Calculated properties

| formula | symmetry | case | theory | magnetization M [μB per atom] |
|---|---|---|---|---|
| Rb2VBr5 | I4mm | -2.4% uniaxial strain along [001] | PBEsol | 0.25 |